* monoclinic ZrO$_2$ (0 1 0) surface (P2$_1$/c, #14), 5.2 Å film: vdW-DF-cx (remark: doubtful: it includes the strain energy of another functional's geometry) surface energy σ 2.66 J/m²; vs measured: ZrO2 (monoclinic, P21/c): mean surface energy 1.9 J/m² (surface enthalpy, derived from experimental data)
* NiH, (001) film, about 11 Å thick, with Co for the outermost Ni: DFT (PBEsol) total magnetic moment per atom 0.27 μB/atom
* ZnCo$_2$S$_4$ (I4$_1$/amd, #141), antimony on the zinc site, 1 in 4: MACE-MPA-0 (machine-learned potential) substitutional energy 1.89 eV
* RuPdZnPb (1 1 0) surface (P4mm, #99), 9.1 Å film: rev-vdW-DF2 electron work function 4.53 eV
* Y$_2$Pt$_2$BiSb (R3m, #160): PET-OMat-S (machine-learned potential) formation energy from the elements -1.11 eV per atom
* Au$_2$Ag (P-3m1, #164): SevenNet-0 (machine-learned potential) formation energy from the elements -0.04 eV per atom
* LiBSiO$_4$ (I-4, #82), zinc on the boron site, 1 in 5: r2SCAN meta-GGA length of lattice vector a 4.410 Å, c lattice constant 7.157 Å, average bond length at the dopant site (4 nearest neighbors) 1.864 Å, relative change in mean atomic volume 5.752 %
* GeSi$_3$O$_8$ (0 1 0) surface (Cmmm, #65), 9.1 Å film: DFT (PBE) surface energy σ 1.05 J/m²
* Cu (1 1 1) surface, 12.4 Å film: r2SCAN meta-GGA electron work function 4.90 eV; vs measured: work function 4.94 eV (single crystal, (111) face, clean surface)
* Ta$_4$Nb$_2$C$_3$ (Cm, #8): DFT (PBEsol) DOS within ~0.4 eV of E$_F$ 0.412 states/eV per atom
* CoNiSi2 (P21), (100) surface, 8.8 Å film: r²SCAN+rVV10 electron work function 5.11 eV
* Fe$_6$Co$_6$PtNi (P4mm, #99), ruthenium on the cobalt site (site 4 of 6), 8.33% Ru: DFT (PBE) DOS within ~0.4 eV of E$_F$ 0.925 states/eV per atom, spin polarization ratio near the Fermi energy -47.27 %, net spin magnetic moment per cell 54.73 μB, largest atomic spin magnetic moment 2.807 μB
* Zn$_6$P$_3$IBr$_2$ (P31m, #157): DFT-LDA (remark: doubtful: the gap is so narrow that the bands may be inverted) electron effective mass m* 0.17 m₀
* HfZrO4 (I41/a), neutral O interstitial, 24-atom cell: DFT (PBEsol) calculated maximum gap around the Fermi energy 4.040 eV, calculated energy of the lowest unoccupied state relative to the highest occupied state 4.040 eV
* Si (0 0 1) surface, 21.7 Å film, hydrogen-capped: PW91 (remark: doubtful: it includes the strain energy of another functional's geometry) surface energy referenced to the bulk and molecular H$_2$ 0.469 J/m²
* InGa$_2$AlO$_6$ (R3, #146), neutral gallium on the indium site, 40-atom cell: r2SCAN meta-GGA avg. 1NN radial relaxation around the defect (+ outward, − inward) -0.112 Å, largest displacement of a host atom 0.155 Å
* Ba$_2$ZrTiO$_6$ (Amm2, #38), neutral oxygen monovacancy (next to 1 Ti), 30-atom cell, from the pure elements: DFT (PBEsol) E$_f$ 5.67 eV
* Pt, substitutional nickel, 12.5% Ni: r2SCAN meta-GGA DOS within ~0.4 eV of E$_F$ 1.257 states/eV per atom, spin polarization ratio near the Fermi energy -30.50 %, largest atomic spin magnetic moment 1.111 μB
* VCrP$_2$Se$_8$ (P1, #1), neutral selenium monovacancy (site 2 of 4), 36-atom cell: DFT-LDA DOS within ~0.4 eV of E$_F$ 0.361 states/eV per atom, spin polarization ratio near the Fermi energy 74.12 %, net spin magnetic moment per cell 14.85 μB, largest atomic spin magnetic moment 3.095 μB
* WC-type TaC (11-20) surface, 10.6 Å film: RPBE (remark: doubtful: it includes the strain energy of another functional's geometry) surface energy σ 2.45 J/m²; vs measured: TaC (phase not stated): mean surface energy 1.29 J/m² (1373 K)
* AuSn$_4$, (001) film, about 10 Å thick: r2SCAN meta-GGA electron work function 4.46 eV
* FeGa3 (P42/mnm): DFT (PBEsol) calculated maximum gap around the Fermi energy 0.368 eV, calculated energy of the lowest unoccupied state relative to the highest occupied state 0.368 eV
* InScO3 (R3c): MACE-MPA-0 (machine-learned potential) (remark: without LO-TO splitting) highest-frequency Γ mode without LO–TO splitting 606 cm^-1
* HfN (10-10) surface (P6$_3$/mmc, #194), 10.9 Å film: DFT (PBEsol) (remark: doubtful: it includes the strain energy of another functional's geometry) surface energy σ 2.45 J/m²